## an isolated pair of neutral Mg and Mo atoms, lowest electronic state found, head-on collision, by centre-of-mass energy
scalar-relativistic MP2 results
remark: not checked against measurements
minimum internuclear distance at a collision energy of 1 eV: 2.207 Å
minimum internuclear distance at a collision energy of 30 eV: 1.293 Å
minimum internuclear distance at a collision energy of 100 eV: 0.992 Å
minimum internuclear distance at a collision energy of 1000 eV: 0.501 Å
minimum internuclear distance at a collision energy of 3000 eV: 0.3298 Å

## an isolated pair of neutral O and V atoms, lowest electronic state found, head-on collision, by centre-of-mass energy
scalar-relativistic CCSD(T) results
remark: not checked against measurements
minimum internuclear distance at a collision energy of 1000 eV: 0.3653 Å
minimum internuclear distance at a collision energy of 3000 eV: 0.2258 Å

## two-atom system of uncharged I and Lu in free space, lowest electronic state found, head-on collision, by centre-of-mass energy
scalar-relativistic LDA results
remark: not checked against measurements
minimum internuclear distance at a collision energy of 1 eV: 2.009 Å
minimum internuclear distance at a collision energy of 3 eV: 1.940 Å
minimum internuclear distance at a collision energy of 10 eV: 1.783 Å
minimum internuclear distance at a collision energy of 30 eV: 1.558 Å
minimum internuclear distance at a collision energy of 100 eV: 1.254 Å
minimum internuclear distance at a collision energy of 300 eV: 0.989 Å

## two-atom system of uncharged Cr and Hg in free space, lowest electronic state found, head-on collision, by centre-of-mass energy
scalar-relativistic Hartree-Fock results
remark: not checked against measurements
minimum internuclear distance at a collision energy of 1 eV: 2.408 Å
minimum internuclear distance at a collision energy of 3 eV: 2.101 Å
minimum internuclear distance at a collision energy of 10 eV: 1.769 Å
minimum internuclear distance at a collision energy of 30 eV: 1.465 Å
minimum internuclear distance at a collision energy of 100 eV: 1.140 Å
minimum internuclear distance at a collision energy of 300 eV: 0.882 Å

## two-atom system of uncharged Ni and Au in free space, lowest electronic state found, head-on collision, by centre-of-mass energy
scalar-relativistic CCSD(T) results
remark: not checked against measurements
minimum internuclear distance at a collision energy of 1 eV: 1.846 Å
minimum internuclear distance at a collision energy of 3 eV: 1.756 Å
minimum internuclear distance at a collision energy of 10 eV: 1.585 Å
minimum internuclear distance at a collision energy of 30 eV: 1.371 Å
minimum internuclear distance at a collision energy of 100 eV: 1.110 Å

## two-atom system of uncharged Be and Cu in free space, lowest electronic state found, head-on collision, by centre-of-mass energy
scalar-relativistic LDA results
remark: not checked against measurements
minimum internuclear distance at a collision energy of 1 eV: 1.405 Å
minimum internuclear distance at a collision energy of 3 eV: 1.302 Å
minimum internuclear distance at a collision energy of 10 eV: 1.104 Å
minimum internuclear distance at a collision energy of 30 eV: 0.885 Å
minimum internuclear distance at a collision energy of 100 eV: 0.661 Å
minimum internuclear distance at a collision energy of 300 eV: 0.4724 Å

## two-atom system of uncharged P and Rh in free space, lowest electronic state found, head-on collision, by centre-of-mass energy
scalar-relativistic Hartree-Fock results
remark: not checked against measurements
minimum internuclear distance at a collision energy of 1000 eV: 0.539 Å
minimum internuclear distance at a collision energy of 3000 eV: 0.3673 Å

## two-atom system of uncharged Ga and Lu in free space, lowest electronic state found, head-on collision, by centre-of-mass energy
scalar-relativistic r2SCAN results
remark: not checked against measurements
minimum internuclear distance at a collision energy of 1000 eV: 0.655 Å
minimum internuclear distance at a collision energy of 3000 eV: 0.4789 Å

## two-atom system of uncharged He and Si in free space, lowest electronic state found, head-on collision, by centre-of-mass energy
scalar-relativistic Hartree-Fock results
remark: not checked against measurements
minimum internuclear distance at a collision energy of 1 eV: 1.608 Å
minimum internuclear distance at a collision energy of 3 eV: 1.259 Å
minimum internuclear distance at a collision energy of 10 eV: 0.978 Å
minimum internuclear distance at a collision energy of 30 eV: 0.756 Å
minimum internuclear distance at a collision energy of 100 eV: 0.524 Å
minimum internuclear distance at a collision energy of 300 eV: 0.3169 Å

## two-atom system of uncharged Ba and W in free space, lowest electronic state found, head-on collision, by centre-of-mass energy
scalar-relativistic PBE0 results
remark: not checked against measurements; lacks spin-orbit coupling, which matters here
minimum internuclear distance at a collision energy of 1 eV: 2.133 Å
minimum internuclear distance at a collision energy of 3 eV: 1.982 Å
minimum internuclear distance at a collision energy of 10 eV: 1.772 Å
minimum internuclear distance at a collision energy of 30 eV: 1.547 Å
minimum internuclear distance at a collision energy of 100 eV: 1.268 Å

## an isolated pair of neutral Zn and Ba atoms, lowest electronic state found, head-on collision, by centre-of-mass energy
scalar-relativistic Hartree-Fock results
remark: not checked against measurements
minimum internuclear distance at a collision energy of 1 eV: 2.804 Å
minimum internuclear distance at a collision energy of 3 eV: 2.342 Å
minimum internuclear distance at a collision energy of 10 eV: 1.841 Å
minimum internuclear distance at a collision energy of 30 eV: 1.474 Å
minimum internuclear distance at a collision energy of 100 eV: 1.140 Å
minimum internuclear distance at a collision energy of 300 eV: 0.891 Å

## two-atom system of uncharged Kr and Pd in free space, lowest electronic state found, head-on collision, by centre-of-mass energy
scalar-relativistic LDA results
remark: not checked against measurements
minimum internuclear distance at a collision energy of 1 eV: 1.938 Å
minimum internuclear distance at a collision energy of 3 eV: 1.814 Å
minimum internuclear distance at a collision energy of 10 eV: 1.613 Å
minimum internuclear distance at a collision energy of 30 eV: 1.390 Å
minimum internuclear distance at a collision energy of 100 eV: 1.129 Å
minimum internuclear distance at a collision energy of 300 eV: 0.902 Å

## an isolated pair of neutral Be and Ge atoms, lowest electronic state found, head-on collision, by centre-of-mass energy
scalar-relativistic CCSD(T) results
remark: not checked against measurements
minimum internuclear distance at a collision energy of 1000 eV: 0.3066 Å
minimum internuclear distance at a collision energy of 3000 eV: 0.1855 Å

## two-atom system of uncharged H and Sn in free space, lowest electronic state found, head-on collision, by centre-of-mass energy
scalar-relativistic LDA results
remark: not checked against measurements
minimum internuclear distance at a collision energy of 1000 eV: 0.2015 Å
minimum internuclear distance at a collision energy of 3000 eV: 0.1079 Å

## two-atom system of uncharged Zr and Tl in free space, lowest electronic state found, head-on collision, by centre-of-mass energy
scalar-relativistic ωB97M-V results
remark: not checked against measurements; lacks spin-orbit coupling, which matters here
minimum internuclear distance at a collision energy of 1 eV: 2.274 Å
minimum internuclear distance at a collision energy of 3 eV: 2.106 Å
minimum internuclear distance at a collision energy of 10 eV: 1.841 Å
minimum internuclear distance at a collision energy of 30 eV: 1.561 Å
minimum internuclear distance at a collision energy of 100 eV: 1.245 Å

## two-atom system of uncharged Mo and Lu in free space, lowest electronic state found, head-on collision, by centre-of-mass energy
scalar-relativistic PBE0 results
remark: not checked against measurements
minimum internuclear distance at a collision energy of 1 eV: 1.894 Å
minimum internuclear distance at a collision energy of 3 eV: 1.785 Å
minimum internuclear distance at a collision energy of 10 eV: 1.601 Å
minimum internuclear distance at a collision energy of 30 eV: 1.395 Å
minimum internuclear distance at a collision energy of 100 eV: 1.149 Å
minimum internuclear distance at a collision energy of 300 eV: 0.928 Å

## two-atom system of uncharged P and I in free space, lowest electronic state found, head-on collision, by centre-of-mass energy
scalar-relativistic Hartree-Fock results
remark: not checked against measurements
minimum internuclear distance at a collision energy of 1000 eV: 0.575 Å
minimum internuclear distance at a collision energy of 3000 eV: 0.385 Å

## an isolated pair of neutral He and Cr atoms, lowest electronic state found, head-on collision, by centre-of-mass energy
scalar-relativistic PBE0 results
remark: not checked against measurements
minimum internuclear distance at a collision energy of 1000 eV: 0.2157 Å
minimum internuclear distance at a collision energy of 3000 eV: 0.1133 Å

## two-atom system of uncharged O and Pt in free space, lowest electronic state found, head-on collision, by centre-of-mass energy
scalar-relativistic ωB97M-V results
remark: not checked against measurements; lacks spin-orbit coupling, which matters here
minimum internuclear distance at a collision energy of 1 eV: 1.382 Å
minimum internuclear distance at a collision energy of 3 eV: 1.339 Å
minimum internuclear distance at a collision energy of 10 eV: 1.239 Å
minimum internuclear distance at a collision energy of 30 eV: 1.092 Å
minimum internuclear distance at a collision energy of 100 eV: 0.884 Å

## two-atom system of uncharged Ge and Tc in free space, lowest electronic state found, head-on collision, by centre-of-mass energy
scalar-relativistic LDA results
remark: not checked against measurements
minimum internuclear distance at a collision energy of 1000 eV: 0.617 Å
minimum internuclear distance at a collision energy of 3000 eV: 0.4443 Å

## two-atom system of uncharged Cr and Kr in free space, lowest electronic state found, head-on collision, by centre-of-mass energy
scalar-relativistic CCSD(T) results
remark: not checked against measurements; less sure, as one determinant describes the pair poorly
minimum internuclear distance at a collision energy of 10 eV: 1.640 Å

## two-atom system of uncharged Si and P in free space, lowest electronic state found, head-on collision, by centre-of-mass energy
scalar-relativistic MP2 results
remark: not checked against measurements
minimum internuclear distance at a collision energy of 1000 eV: 0.4056 Å
minimum internuclear distance at a collision energy of 3000 eV: 0.2448 Å

## an isolated pair of neutral Y and Rh atoms, lowest electronic state found, head-on collision, by centre-of-mass energy
scalar-relativistic PBE0 results
remark: not checked against measurements
minimum internuclear distance at a collision energy of 1000 eV: 0.670 Å
minimum internuclear distance at a collision energy of 3000 eV: 0.4749 Å

## two-atom system of uncharged P and Ba in free space, lowest electronic state found, head-on collision, by centre-of-mass energy
scalar-relativistic LDA results
remark: not checked against measurements
minimum internuclear distance at a collision energy of 1 eV: 1.922 Å
minimum internuclear distance at a collision energy of 3 eV: 1.832 Å
minimum internuclear distance at a collision energy of 10 eV: 1.644 Å
minimum internuclear distance at a collision energy of 30 eV: 1.413 Å
minimum internuclear distance at a collision energy of 100 eV: 1.120 Å
minimum internuclear distance at a collision energy of 300 eV: 0.827 Å